Relaxed structures from a DFT study of interstitial V at the Frank partial of interstitial type in Si (Fd-3m)

They can include metastable forms and reference structures, such as a clean host or a free molecule. Learned potentials proposed many of the starting structures, and made any amorphous part.

The defect in the dipole's cell (Si624V, net moment 5 μB), relaxed in r2SCAN:
625
Lattice="20.0514 -20.3168 -0.0005 20.2121 20.3168 -0.0013 0 0 15.3992" pbc="T T T"
Si 25.355 -12.395 0.021
Si 18.642 -9.758 0.018
Si 14.109 -9.156 0.002
Si 20.892 -9.013 0.039
Si 14.131 -6.764 0.041
Si 25.567 6.781 0.036
Si 18.804 9.02 0.037
Si 25.59 9.174 -0.003
Si 21.054 9.767 0.014
Si 14.339 12.4 0.021
Si 25.371 -10.053 0.059
Si 27.656 -9.525 0.104
Si 27.654 -7.144 0.122
Si 20.917 -6.662 0.079
Si 29.918 -6.564 0.133
Si 23.196 -5.977 0.101
Si 16.365 -5.895 0.067
Si 23.24 -3.601 0.142
Si 16.38 -3.515 0.118
Si 11.801 -2.806 0.119
Si 18.657 -2.739 0.129
Si 21.038 2.746 0.126
Si 27.895 2.828 0.114
Si 23.315 3.524 0.115
Si 16.454 3.606 0.139
Si 23.335 5.905 0.063
Si 16.498 5.982 0.099
Si 9.777 6.561 0.132
Si 18.778 6.669 0.077
Si 12.042 7.143 0.119
Si 12.04 9.524 0.103
Si 14.325 10.056 0.059
Si 29.939 -4.168 0.182
Si 25.525 -2.894 0.171
Si 18.709 -0.367 0.192
Si 20.983 0.374 0.192
Si 14.167 2.897 0.168
Si 9.758 4.165 0.177
Si 25.517 -0.473 0.287
Si 14.174 0.477 0.281
Si 11.915 -0.292 0.426
Si 27.769 0.314 0.439
Si 8.3 -1.338 1.471
Si 31.395 1.362 1.488
Si 6.012 -1.136 1.597
Si 33.681 1.151 1.61
Si 35.848 -1.946 1.744
Si 33.74 -1.112 1.668
Si 5.952 1.125 1.655
Si 3.841 1.954 1.74
Si 37.808 1.981 1.737
Si 22.086 18.347 1.732
Si 19.743 -19.148 1.752
Si 17.556 -15.993 1.833
Si 6.393 -4.768 1.838
Si 8.509 -3.633 1.839
Si 31.185 3.66 1.831
Si 33.302 4.792 1.835
Si 22.135 16.005 1.834
Si 19.937 19.157 1.751
Si 24.116 -16.063 1.869
Si 19.751 -15.204 1.852
Si 26.44 -13.253 1.945
Si 13.072 -13.198 1.865
Si 19.748 -12.872 1.896
Si 15.256 -12.225 1.886
Si 21.984 -12.146 1.919
Si 15.265 -9.867 1.924
Si 10.806 -9.564 1.888
Si 17.495 -9.016 1.946
Si 10.861 -7.188 1.885
Si 33.333 -4.733 1.899
Si 35.628 -4.246 1.87
Si 6.361 4.738 1.898
Si 28.834 7.219 1.882
Si 22.203 9.028 1.943
Si 28.892 9.594 1.886
Si 24.431 9.887 1.918
Si 17.71 12.154 1.919
Si 24.44 12.244 1.882
Si 19.946 12.88 1.896
Si 26.624 13.223 1.862
Si 13.254 13.258 1.946
Si 19.94 15.212 1.853
Si 28.74 -10.443 2.032
Si 22.006 -9.811 1.961
Si 24.282 -9.186 1.986
Si 31.003 -7.498 2.041
Si 24.304 -6.823 2.022
Si 17.514 -6.654 1.988
Si 26.585 -6.207 2.048
Si 12.977 -6.021 1.97
Si 19.776 -5.884 2.007
Si 12.97 -3.587 2.034
Si 19.809 -3.521 2.049
Si 15.228 -2.73 2.05
Si 24.469 2.741 2.047
Si 19.886 3.529 2.047
Si 26.722 3.609 2.025
Si 19.921 5.893 2.005
Si 26.721 6.044 1.965
Si 13.11 6.209 2.048
Si 22.183 6.666 1.984
Si 15.391 6.828 2.021
Si 8.693 7.495 2.042
Si 15.414 9.191 1.986
Si 17.69 9.818 1.96
Si 10.956 10.44 2.031
Si 26.621 -3.8 2.085
Si 28.898 -3.153 2.135
Si 22.096 -2.792 2.068
Si 22.121 -0.417 2.124
Si 17.572 0.424 2.124
Si 17.598 2.8 2.067
Si 10.793 3.158 2.136
Si 13.072 3.803 2.083
Si 15.306 -0.336 2.178
Si 24.383 0.347 2.181
Si 28.817 -0.711 2.421
Si 10.877 0.721 2.424
Si 8.826 -0.067 3.334
Si 30.861 0.083 3.343
Si 5.035 -1.928 3.544
Si 32.531 -1.585 3.583
Si 2.879 -1.161 3.647
Si 7.152 1.596 3.574
Si 34.648 1.945 3.559
Si 20.755 -18.344 3.682
Si 36.84 -1.142 3.67
Si 2.841 1.153 3.664
Si 36.802 1.171 3.653
Si 34.508 4.237 3.749
Si 18.927 18.353 3.683
Si 20.827 -16.002 3.773
Si 23.045 -15.265 3.796
Si 16.464 -15.224 3.764
Si 23.074 -12.951 3.841
Si 16.423 -12.901 3.807
Si 18.638 -12.098 3.825
Si 11.952 -10.221 3.814
Si 9.713 -6.534 3.8
Si 5.188 -4.218 3.754
Si 9.734 -4.146 3.787
Si 32.249 -3.873 3.82
Si 7.444 3.881 3.819
Si 29.961 4.18 3.775
Si 29.985 6.568 3.795
Si 32.115 7.732 3.791
Si 25.588 9.182 3.846
Si 27.745 10.253 3.811
Si 21.059 12.108 3.825
Si 27.795 12.616 3.792
Si 23.273 12.916 3.805
Si 16.619 12.958 3.842
Si 23.232 15.238 3.764
Si 16.646 15.272 3.798
Si 18.863 16.01 3.774
Si 25.355 -12.395 3.87
Si 25.37 -10.052 3.908
Si 18.643 -9.757 3.867
Si 14.11 -9.154 3.851
Si 20.892 -9.012 3.889
Si 14.132 -6.763 3.891
Si 20.917 -6.661 3.928
Si 23.197 -5.976 3.95
Si 16.366 -5.894 3.916
Si 23.333 5.91 3.913
Si 16.499 5.982 3.949
Si 18.779 6.669 3.927
Si 25.562 6.792 3.882
Si 18.805 9.02 3.888
Si 21.055 9.766 3.867
Si 14.325 10.056 3.909
Si 14.339 12.4 3.872
Si 27.655 -9.524 3.953
Si 27.652 -7.142 3.969
Si 29.918 -6.565 3.979
Si 29.938 -4.17 4.017
Si 23.24 -3.6 3.989
Si 16.381 -3.515 3.967
Si 25.525 -2.891 4.017
Si 11.801 -2.805 3.969
Si 18.658 -2.737 3.978
Si 18.709 -0.366 4.042
Si 20.985 0.377 4.041
Si 21.038 2.748 3.976
Si 27.897 2.833 3.953
Si 14.168 2.898 4.018
Si 23.314 3.53 3.961
Si 16.455 3.606 3.989
Si 9.758 4.165 4.027
Si 9.777 6.561 3.982
Si 12.042 7.143 3.97
Si 12.04 9.524 3.953
Si 25.513 -0.471 4.132
Si 14.174 0.478 4.128
Si 27.765 0.317 4.25
Si 11.915 -0.291 4.274
Si 8.301 -1.337 5.321
Si 31.375 1.362 5.332
Si 6.013 -1.136 5.447
Si 33.723 -1.111 5.518
Si 5.952 1.125 5.505
Si 33.664 1.151 5.46
Si 19.741 -19.148 5.603
Si 35.834 -1.943 5.595
Si 3.842 1.954 5.589
Si 37.806 1.981 5.588
Si 22.086 18.347 5.583
Si 19.938 19.157 5.603
Si 24.115 -16.063 5.718
Si 17.556 -15.993 5.684
Si 19.752 -15.204 5.703
Si 13.073 -13.195 5.713
Si 19.748 -12.872 5.746
Si 15.257 -12.223 5.735
Si 10.807 -9.56 5.738
Si 10.862 -7.186 5.735
Si 6.393 -4.768 5.688
Si 33.329 -4.732 5.749
Si 35.625 -4.245 5.72
Si 8.51 -3.632 5.689
Si 31.194 3.665 5.67
Si 6.36 4.738 5.747
Si 33.308 4.796 5.681
Si 28.836 7.227 5.728
Si 28.893 9.6 5.734
Si 24.442 12.243 5.735
Si 19.946 12.881 5.747
Si 26.625 13.222 5.713
Si 19.94 15.213 5.704
Si 22.135 16.005 5.684
Si 26.44 -13.253 5.794
Si 21.984 -12.147 5.769
Si 15.266 -9.865 5.773
Si 22.005 -9.811 5.81
Si 24.282 -9.187 5.836
Si 17.496 -9.015 5.795
Si 17.515 -6.653 5.837
Si 12.977 -6.019 5.819
Si 26.722 6.058 5.805
Si 22.185 6.662 5.837
Si 22.205 9.026 5.796
Si 15.414 9.191 5.836
Si 17.69 9.818 5.81
Si 24.433 9.884 5.771
Si 17.71 12.154 5.77
Si 13.252 13.259 5.796
Si 28.74 -10.443 5.881
Si 31.001 -7.495 5.89
Si 24.303 -6.824 5.871
Si 26.583 -6.208 5.898
Si 19.777 -5.883 5.856
Si 26.617 -3.8 5.932
Si 12.969 -3.586 5.884
Si 19.81 -3.52 5.898
Si 22.098 -2.791 5.916
Si 15.227 -2.73 5.899
Si 24.478 2.749 5.887
Si 17.599 2.8 5.918
Si 19.889 3.529 5.898
Si 26.723 3.633 5.853
Si 13.072 3.803 5.933
Si 19.921 5.892 5.856
Si 13.11 6.209 5.897
Si 15.391 6.828 5.871
Si 8.693 7.495 5.891
Si 10.955 10.442 5.881
Si 28.9 -3.179 5.977
Si 22.126 -0.416 5.972
Si 15.301 -0.336 6.025
Si 17.564 0.424 5.97
Si 24.391 0.359 6.03
Si 10.793 3.158 5.986
Si 28.829 -0.735 6.205
Si 10.878 0.721 6.274
Si 8.827 -0.067 7.184
Si 30.845 0.093 7.2
Si 5.037 -1.928 7.394
Si 32.517 -1.584 7.437
Si 7.153 1.596 7.424
Si 34.638 1.944 7.407
Si 20.756 -18.344 7.531
Si 2.882 -1.161 7.497
Si 36.834 -1.142 7.519
Si 2.843 1.153 7.513
Si 36.795 1.172 7.502
Si 18.922 18.354 7.532
Si 20.827 -16.002 7.624
Si 23.045 -15.265 7.646
Si 16.462 -15.224 7.615
Si 5.189 -4.218 7.604
Si 9.735 -4.146 7.637
Si 29.984 4.211 7.611
Si 34.504 4.237 7.6
Si 29.995 6.588 7.641
Si 32.121 7.743 7.64
Si 27.797 12.615 7.642
Si 23.232 15.239 7.614
Si 16.644 15.273 7.648
Si 18.861 16.011 7.624
Si 23.074 -12.951 7.691
Si 16.422 -12.902 7.657
Si 25.354 -12.396 7.72
Si 18.637 -12.098 7.675
Si 11.956 -10.214 7.663
Si 18.642 -9.757 7.717
Si 14.112 -9.151 7.701
Si 20.892 -9.012 7.738
Si 14.133 -6.761 7.741
Si 9.714 -6.533 7.65
Si 32.245 -3.873 7.671
Si 7.444 3.881 7.669
Si 25.565 6.784 7.73
Si 18.805 9.02 7.738
Si 25.593 9.178 7.7
Si 21.054 9.767 7.716
Si 27.748 10.252 7.662
Si 21.059 12.109 7.675
Si 14.338 12.4 7.721
Si 23.273 12.916 7.656
Si 16.618 12.959 7.691
Si 25.37 -10.053 7.758
Si 27.655 -9.526 7.802
Si 27.652 -7.145 7.818
Si 20.917 -6.661 7.778
Si 29.916 -6.564 7.831
Si 23.198 -5.976 7.8
Si 16.365 -5.894 7.765
Si 23.241 -3.599 7.837
Si 16.379 -3.515 7.817
Si 11.802 -2.804 7.819
Si 18.655 -2.74 7.826
Si 21.042 2.745 7.828
Si 27.933 2.873 7.76
Si 23.328 3.517 7.806
Si 16.454 3.607 7.839
Si 23.338 5.902 7.768
Si 16.499 5.982 7.799
Si 9.777 6.561 7.832
Si 18.778 6.669 7.778
Si 12.042 7.143 7.819
Si 12.04 9.525 7.802
Si 14.324 10.057 7.758
Si 29.934 -4.167 7.876
Si 25.532 -2.896 7.875
Si 18.695 -0.369 7.886
Si 20.964 0.375 7.873
Si 14.167 2.898 7.867
Si 9.758 4.165 7.876
Si 25.507 -0.476 7.981
Si 27.859 0.355 8.008
Si 14.175 0.478 7.979
Si 11.916 -0.291 8.124
Si 8.301 -1.337 9.171
Si 31.37 1.363 9.19
Si 6.014 -1.136 9.297
Si 33.661 1.152 9.313
Si 35.828 -1.942 9.444
Si 33.714 -1.11 9.368
Si 5.953 1.125 9.354
Si 3.843 1.955 9.438
Si 37.806 1.981 9.434
Si 22.087 18.347 9.431
Si 19.939 19.157 9.45
Si 19.742 -19.147 9.451
Si 17.554 -15.993 9.535
Si 6.394 -4.769 9.538
Si 8.511 -3.633 9.539
Si 31.188 3.666 9.518
Si 33.304 4.795 9.533
Si 22.135 16.005 9.533
Si 24.116 -16.062 9.568
Si 19.75 -15.204 9.553
Si 26.44 -13.253 9.644
Si 13.071 -13.195 9.563
Si 19.747 -12.873 9.596
Si 15.256 -12.224 9.585
Si 21.983 -12.147 9.618
Si 15.264 -9.867 9.623
Si 10.81 -9.556 9.587
Si 17.494 -9.019 9.645
Si 10.865 -7.183 9.585
Si 33.329 -4.732 9.599
Si 35.624 -4.244 9.569
Si 6.361 4.739 9.597
Si 28.846 7.232 9.578
Si 22.205 9.026 9.644
Si 28.899 9.604 9.586
Si 24.433 9.884 9.621
Si 17.71 12.154 9.619
Si 24.442 12.243 9.584
Si 19.945 12.881 9.596
Si 26.625 13.222 9.563
Si 13.252 13.259 9.646
Si 19.94 15.213 9.553
Si 28.74 -10.442 9.731
Si 22.004 -9.812 9.66
Si 24.281 -9.189 9.685
Si 31.001 -7.495 9.741
Si 24.302 -6.826 9.721
Si 17.51 -6.658 9.687
Si 26.584 -6.216 9.747
Si 12.979 -6.017 9.669
Si 19.772 -5.892 9.707
Si 12.971 -3.585 9.734
Si 19.798 -3.53 9.748
Si 15.229 -2.729 9.749
Si 19.887 3.528 9.747
Si 26.75 3.639 9.691
Si 19.921 5.892 9.705
Si 26.727 6.073 9.666
Si 13.11 6.209 9.747
Si 22.184 6.663 9.685
Si 15.39 6.828 9.721
Si 8.693 7.495 9.741
Si 15.413 9.191 9.685
Si 17.689 9.818 9.66
Si 10.955 10.442 9.731
Si 26.619 -3.812 9.785
Si 28.892 -3.164 9.834
Si 22.088 -2.819 9.768
Si 22.037 -0.448 9.822
Si 17.568 0.425 9.823
Si 24.468 2.73 9.75
Si 17.598 2.8 9.766
Si 10.793 3.158 9.836
Si 13.072 3.803 9.783
Si 15.304 -0.336 9.877
Si 24.275 0.283 9.88
V 26.657 1.001 10.026
Si 28.821 -0.72 10.104
Si 10.878 0.721 10.124
Si 8.827 -0.067 11.034
Si 30.836 0.099 11.065
Si 5.037 -1.928 11.243
Si 32.509 -1.582 11.287
Si 2.881 -1.161 11.346
Si 36.801 1.172 11.349
Si 7.153 1.596 11.274
Si 34.646 1.946 11.254
Si 20.756 -18.344 11.379
Si 36.839 -1.141 11.363
Si 2.843 1.153 11.363
Si 18.925 18.354 11.378
Si 20.827 -16.002 11.474
Si 23.045 -15.265 11.496
Si 16.459 -15.225 11.465
Si 23.074 -12.951 11.541
Si 16.421 -12.902 11.507
Si 18.636 -12.1 11.525
Si 11.953 -10.218 11.513
Si 9.714 -6.534 11.499
Si 5.189 -4.218 11.453
Si 9.735 -4.147 11.487
Si 32.246 -3.873 11.521
Si 7.445 3.881 11.519
Si 29.969 4.19 11.459
Si 34.501 4.237 11.452
Si 29.99 6.575 11.495
Si 32.117 7.737 11.491
Si 25.592 9.176 11.548
Si 27.747 10.251 11.512
Si 21.059 12.109 11.524
Si 27.797 12.614 11.492
Si 23.273 12.916 11.505
Si 16.618 12.959 11.54
Si 23.232 15.239 11.463
Si 16.645 15.273 11.497
Si 18.862 16.011 11.473
Si 25.355 -12.395 11.57
Si 25.37 -10.053 11.609
Si 18.64 -9.76 11.567
Si 14.111 -9.153 11.551
Si 20.89 -9.016 11.589
Si 14.132 -6.762 11.591
Si 20.913 -6.667 11.629
Si 16.365 -5.895 11.616
Si 23.336 5.901 11.612
Si 16.499 5.982 11.649
Si 18.778 6.669 11.627
Si 25.564 6.782 11.593
Si 18.804 9.02 11.587
Si 21.054 9.767 11.565
Si 14.324 10.056 11.608
Si 14.338 12.4 11.571
Si 27.655 -9.525 11.653
Si 27.652 -7.144 11.671
Si 29.916 -6.564 11.681
Si 23.192 -5.985 11.651
Si 29.936 -4.166 11.724
Si 23.232 -3.612 11.694
Si 16.379 -3.516 11.668
Si 25.521 -2.923 11.719
Si 11.802 -2.805 11.669
Si 18.655 -2.741 11.68
Si 18.696 -0.369 11.745
Si 21.038 2.745 11.675
Si 27.923 2.836 11.677
Si 14.167 2.898 11.717
Si 23.32 3.517 11.672
Si 16.454 3.606 11.689
Si 9.758 4.165 11.726
Si 9.777 6.561 11.681
Si 12.042 7.143 11.669
Si 12.04 9.525 11.652
Si 20.966 0.376 11.759
Si 14.175 0.478 11.83
Si 25.506 -0.522 11.853
Si 11.916 -0.291 11.974
Si 27.839 0.258 12.077
Si 8.301 -1.337 13.021
Si 31.387 1.365 13.042
Si 6.013 -1.136 13.146
Si 33.728 -1.112 13.207
Si 5.952 1.125 13.204
Si 33.674 1.151 13.159
Si 19.744 -19.148 13.3
Si 35.839 -1.944 13.288
Si 3.842 1.954 13.288
Si 37.809 1.981 13.283
Si 22.087 18.347 13.28
Si 19.939 19.157 13.299
Si 24.116 -16.063 13.418
Si 17.555 -15.993 13.384
Si 19.751 -15.204 13.403
Si 13.07 -13.197 13.414
Si 19.748 -12.873 13.446
Si 15.255 -12.225 13.436
Si 10.806 -9.564 13.437
Si 10.862 -7.189 13.434
Si 6.394 -4.768 13.388
Si 33.33 -4.732 13.449
Si 35.626 -4.245 13.419
Si 8.51 -3.633 13.388
Si 31.174 3.663 13.378
Si 6.361 4.738 13.447
Si 33.295 4.793 13.383
Si 28.837 7.217 13.431
Si 28.894 9.593 13.435
Si 24.442 12.243 13.433
Si 19.945 12.881 13.445
Si 26.625 13.222 13.412
Si 19.94 15.213 13.402
Si 22.135 16.005 13.382
Si 26.441 -13.253 13.494
Si 21.983 -12.147 13.469
Si 15.264 -9.867 13.473
Si 22.005 -9.813 13.511
Si 24.281 -9.188 13.536
Si 17.494 -9.017 13.495
Si 17.513 -6.655 13.537
Si 12.977 -6.021 13.519
Si 26.728 6.039 13.515
Si 22.184 6.661 13.534
Si 22.205 9.025 13.492
Si 15.413 9.191 13.535
Si 17.689 9.818 13.509
Si 24.433 9.883 13.47
Si 17.71 12.154 13.468
Si 13.253 13.258 13.495
Si 28.74 -10.443 13.581
Si 31.002 -7.495 13.591
Si 24.303 -6.826 13.573
Si 26.585 -6.213 13.601
Si 19.775 -5.886 13.557
Si 26.619 -3.808 13.639
Si 12.969 -3.588 13.584
Si 19.807 -3.523 13.6
Si 22.094 -2.797 13.62
Si 15.227 -2.731 13.6
Si 24.472 2.735 13.599
Si 17.598 2.8 13.616
Si 19.887 3.528 13.597
Si 26.723 3.601 13.578
Si 13.072 3.803 13.632
Si 19.921 5.892 13.555
Si 13.11 6.209 13.597
Si 15.39 6.828 13.571
Si 8.693 7.495 13.591
Si 10.955 10.442 13.581
Si 28.9 -3.175 13.688
Si 22.123 -0.422 13.676
Si 15.301 -0.337 13.729
Si 24.39 0.343 13.733
Si 17.564 0.424 13.678
Si 10.793 3.158 13.686
Si 28.842 -0.749 14.043
Si 10.878 0.721 13.974
Si 8.827 -0.067 14.884
Si 30.884 0.085 14.907
Si 5.036 -1.928 15.093
Si 32.546 -1.587 15.136
Si 7.153 1.596 15.124
Si 34.652 1.945 15.104
Si 20.756 -18.344 15.23
Si 2.88 -1.161 15.196
Si 36.839 -1.142 15.213
Si 2.842 1.153 15.213
Si 36.805 1.172 15.199
Si 18.926 18.354 15.228
Si 20.828 -16.002 15.323
Si 23.045 -15.265 15.345
Si 16.458 -15.225 15.313
Si 9.713 -6.536 15.349
Si 5.188 -4.217 15.303
Si 9.734 -4.147 15.336
Si 29.957 4.176 15.33
Si 34.5 4.236 15.299
Si 29.984 6.565 15.348
Si 32.113 7.731 15.342
Si 27.795 12.613 15.341
Si 23.232 15.24 15.313
Si 16.646 15.272 15.346
Si 18.863 16.01 15.323
Si 23.075 -12.951 15.391
Si 16.422 -12.902 15.356
Si 18.637 -12.099 15.375
Si 11.951 -10.223 15.364
Si 32.249 -3.873 15.371
Si 7.445 3.881 15.369
Si 27.746 10.249 15.361
Si 21.059 12.108 15.373
Si 23.272 12.917 15.353
Si 16.619 12.958 15.39
